Within r2SCAN, FeRuF6 (R-3, #148) is found to have a total magnetic moment per atom of 0.00 μB per atom.